gaseous Co(dmap)3 (dmap: 1-dimethylamino-2-propoxo) was studied in ωB97M(2)//PBE0-D3(BJ) (remark: a ground state's spin is unsure), where its energy of the quintet relative to the triplet equals 41.9 kJ/mol and its open-shell broken-symmetry singlet energy relative to the triplet equals 14.6 kJ mol⁻¹. gaseous ReF3 was studied in ωB97M(2)//PBE0-D3(BJ), where its energy of the quintet relative to the triplet equals 25.1 kJ/mol and its open-shell broken-symmetry singlet energy relative to the triplet equals 36.5 kJ mol⁻¹. Within ωB97M-V//PBE0-D3(BJ), gaseous WF2 (remark: spin-orbit coupling is treated only roughly; a ground state's spin is unsure) is found to have an energy of the quintet relative to the triplet of 43.4 kJ/mol and an open-shell broken-symmetry singlet energy relative to the triplet of 34.8 kJ mol⁻¹. Within ωB97M-V//PBE0-D3(BJ), gaseous TaMe is found to have an energy of the quintet relative to the triplet of 43.0 kJ/mol and an open-shell broken-symmetry singlet energy relative to the triplet of 32.3 kJ mol⁻¹. Within PBE0-D3(BJ), gaseous TaEt is found to have an energy of the quintet relative to the triplet of 4.9 kJ/mol and an open-shell broken-symmetry singlet energy relative to the triplet of 21.5 kJ mol⁻¹.